Computed values

tetragonal Al<sub>2</sub>NP (No. 115) | PBEsol+D4 | elastic tensor component C<sub>13</sub>: 104.6 GPa | elastic tensor component C<sub>33</sub>: 146.6 GPa | elastic tensor component C<sub>44</sub>: 70.29 GPa | VRH Poisson's ratio: 0.295 | Vickers hardness (empirical model): 9.370 GPa | longitudinal sound velocity v<sub>l</sub> (polycrystalline): 8.665 km/s
rhombohedral Li<sub>2</sub>AgBiBr<sub>6</sub> (No. 146), +1% biaxial strain in the (0001) plane | r2SCAN meta-GGA | calculated E<sub>g</sub> (direct): 3.256 eV
full-Heusler TiRu<sub>2</sub>Sn | PET-OMat-S (machine-learned potential) | cell volume per atom: 16 Å^3/atom
orthorhombic TaW<sub>3</sub>Mo<sub>4</sub> (No. 47) | DFT-LDA (remark: doubtful) | electronic DOS in a window of about ±0.2 eV centered on the Fermi energy: 0.510 states/eV per atom
orthorhombic NbCuNi<sub>6</sub> (No. 65), at 8 GPa | DFT (PBEsol) | cell volume per atom: 11 Å^3/atom
monoclinic MoTiSiGe<sub>3</sub> (No. 5) | r2SCAN meta-GGA | electronic DOS in a window of about ±0.4 eV centered on the Fermi energy: 0.400 states/eV per atom | largest normal-mode wavenumber at the simulation cell's Brillouin-zone center: 352.9 1/cm
hexagonal RhSn (No. 194) | DFT (PBEsol) (remark: without LO-TO splitting) | ω<sub>max</sub>(Γ): 209 1/cm
orthorhombic ordered HfSi<sub>0.5</sub>Ge<sub>0.5</sub> (No. 31) | PET-OMat-S (machine-learned potential) | bulk modulus K: 137 GPa
trigonal ScInW<sub>2</sub>O<sub>8</sub> (No. 164), at 8 GPa | TASK | calculated E<sub>g</sub> (direct): 2.834 eV
PoO2 (Fm-3m), +2% biaxial strain in the (001) plane | HSE06 hybrid DFT | calculated E<sub>g</sub> (direct): 3.712 eV | strain-induced change in total energy: 13.58 meV/atom | ⟨σ<sub>∥</sub>⟩ (tension positive): 7.965 GPa
TiPtS2Se2 (P-3m1) | PBEsol+DMFT | largest persistent d-electron local moment in the paramagnet: 0.034 Bohr magnetons | max. instantaneous d moment: 1.470 Bohr magnetons | quasiparticle mass renormalisation: 1.103
orthorhombic ordered TlOCl<sub>0.5</sub>I<sub>0.5</sub> (No. 25) | r2SCAN+D3(BJ) | a-axis length: 3.839 Å | unit-cell parameter b: 4.162 Å | c: 8.859 Å | density: 7.076 g cm⁻³ | average nearest-neighbor distance ⟨d<sub>NN</sub>⟩: 2.401 Å | Cl–neighbour distance averaged over the 2 closest atoms: 2.652 Å
rhombohedral ordered In<sub>0.8</sub>Al<sub>0.2</sub>Sb (No. 160) | DFT (PBEsol) | lowest optical phonon frequency at Γ (imaginary shown as negative): 25.15 1/cm
monoclinic ordered Sn<sub>0.5</sub>Ge<sub>0.5</sub> (No. 12) | DFT-LDA (remark: without LO-TO splitting) | ω<sub>max</sub>(Γ): 266 1/cm
monoclinic ordered Hg<sub>0.25</sub>Zn<sub>0.75</sub>Te<sub>0.75</sub>S<sub>0.25</sub> (No. 8) | PET-OMAD-S (machine-learned potential) | v<sub>t</sub> (polycrystal): 1.818 km/s | Debye temperature Θ<sub>D</sub> from the average sound velocity: 201.6 K
Hf2RuRh (Fm-3m) | DFT (PBEsol) | electronic DOS in a window of about ±0.2 eV centered on the Fermi energy: 0.805 states/eV per atom | mean carrier speed at the Fermi energy: 4.017 10⁵ m/s